Computed values

MnFeVO5 (space group C2/c) / r2SCAN meta-GGA / largest atomic moment: 3.99 μB / magnetisation: 0.00 T / lead of parallel spins over the best other order: -124 meV per magnetic atom
CsSi2BO6 (space group P1) / r2SCAN meta-GGA / energy of formation: -2.8 eV/atom
Y4RuCd (space group F-43m, no. 216) / r2SCAN meta-GGA / net moment: 0.0 μB/atom
CrMnOsAl (space group F-43m, no. 216) / r2SCAN meta-GGA / bulk modulus: 149 GPa
cesium europium chloride (space group Pnma, no. 62) / DFT (PBE) / largest atomic moment: 6.84 μB / magnetisation: 0.45 T / lead of parallel spins over the best other order: 1 meV per magnetic atom
PbBiAuO2 (space group Cmcm, no. 63) / r2SCAN+rVV10 / shear modulus: 22 GPa / Young's modulus: 58 GPa
MgCd2Fe3O8 (space group C2/m, no. 12) / r2SCAN+U / net moment: 0.0 μB/atom
LaAsO3 (space group Pnma, no. 62) / DFT (PBE) / energy of formation: -2.4 eV/atom
PbCu2O4 (space group I41/a, no. 88) / r2SCANh / calculated least direct gap: 0.58 eV / density: 8.79 g/cm³
Li4Co3CrO8 (space group P-3m1, no. 164) / r2SCAN+U / calculated band gap: 1.7 eV
Sr3GeO5 (space group I4cm, no. 108) / r2SCAN meta-GGA / density: 5.18 g/cm³ / energy above competing phases: 24 meV/atom / cohesive energy: 5.38 eV/atom
Cs2NaBiBr6 (space group Fm-3m) / r2SCAN+rVV10 (remark: the crystal is unstable) / energy to give off solid Br: 1.13 eV per Br atom
Zr2CoRhBi2 (space group I-42d, no. 122) / DFT (PBE) / net moment: 0.0 μB/atom
Tl3BiO3 (space group P31m, no. 157) / rev-vdW-DF2 / volume: 26 Å³/atom
Cs2SrMgBi2 (space group Pccm, no. 49) / r2SCAN+rVV10 / energy of formation: -0.8 eV/atom
sodium tetrathiovanadate (space group I-43m, no. 217) / r2SCAN meta-GGA / density: 2.37 g/cm³ / cohesive energy: 3.68 eV/atom